Computed values

Task: estimate the PW91 result for In<sub>6</sub>AlGaN<sub>8</sub> (space group Cm, #8) (remark: doubtful: it includes the strain energy of another functional's geometry).
Answer: energy of mixing from In3AlN4 and In3GaN4 in the C2/m structure 0.713 meV/atom